DFT results

[r2SCAN, of the electrons alone, at long wavelengths] SrTiGeO5 (P21/c): RI = 2.052, birefringence δ = 0.166